| crystal | space group | system | theory | theoretical energy gap [eV] | experiment |
|---|---|---|---|---|---|
| Ta<sub>2</sub>Os | P-3m1 | - | HSE | 0.00 | - |
| HfNbSi2As2 | P4mm | - | r²SCAN | 0.00 | - |
| SrCa<sub>2</sub>Te<sub>3</sub> | P-3m1 | - | HSE | 2.36 | - |
| KLi<sub>2</sub>SbS<sub>4</sub> | I-42m | - | HSE | 3.30 | - |
| RbZn4P2As | P4/mmm | - | r²SCAN | 0.56 | - |
| Zr<sub>2</sub>Ir | I4/mcm | +3% shear strain between [100] and [001] | r2SCAN+SOC | 0.00 | unstrained Zr2Ir (I4/mcm): band gap 0 eV (a metal, no gap) |
| ilmenite-type LiNbO<sub>3</sub> | - | - | HSE | 5.61 | LiNbO3 (R3c): optical gap 3.8 eV (single crystal, onset of fundamental absorption, approximate) |
| Cu<sub>2</sub>AlBSe<sub>4</sub> | I-4 | - | DD-r2SCANH | 2.75 | - |
| ordered Sc<sub>0.5</sub>Al<sub>0.5</sub>N | P3m1 | -2.4% biaxial strain in the (0001) plane, other dimensions held | HSE | 4.17 | - |
| CaMg<sub>2</sub>Ag<sub>2</sub> | I4/mmm | -1% biaxial strain in the (100) plane | HSE | 0.00 | - |
| MoSi2-type TaNi<sub>2</sub> | - | - | DFT-LDA | 0.00 | - |
| La<sub>2</sub>TiNbGe<sub>2</sub> | P-4m2 | -1% biaxial strain in the (001) plane | PBEsol+DMFT | 0.00 | - |
| CuIn | C2/m | - | PBEsol+D3(BJ) | 0.00 | - |
| YRhPt | Imma | on the lattice of LaRhPt | GGA-PBEsol | 0.00 | - |
| ordered Ge<sub>0.5</sub>Si<sub>0.5</sub>C | P-6m2 | +1.5% uniaxial strain along [1-100], other dimensions held | revPBE0 | 2.87 | - |
| Zn2HgBeMg2Te6 | C2 | - | DD-RSH-CAM | 2.38 | - |
| Ti2Si | Immm | on the lattice of Ti2Ga | r²SCAN | 0.00 | - |
| half-Heusler MgCuSb | F-43m | on the lattice of MgRhSb | HSE | 0.00 | - |
| WTi | Fd-3m | - | PBEsol+DMFT | 0.00 | - |
| Rb2TiBr4Cl2 | I4/mmm | - | HSE | 2.54 | - |
| Hf<sub>2</sub>Ti<sub>2</sub>CN<sub>3</sub> | P-3m1 | on the lattice of Hf2Zr2CN3 | r2SCAN+rVV10 | 0.00 | - |
| Mg<sub>2</sub>HfZr<sub>3</sub>In<sub>6</sub> | I4mm | - | HSE | 0.00 | - |
| Zr<sub>3</sub>Pt<sub>2</sub>NiGa<sub>3</sub> | P-62m | - | PBEsol+DMFT | 0.00 | - |
| K2SeO4 | I4/mmm | on the lattice of K2TeO4 | DFT-LDA | 0.00 | - |